{"compound": "zinc-blende InSb", "system": "Hf_In center", "method": "HSE", "distance from the Hf atom to its nearest neighbour, Sb (charge +1) [Å]": 2.82, "displacement of the Hf atom from the lattice site (charge +1) [Å]": 0.10}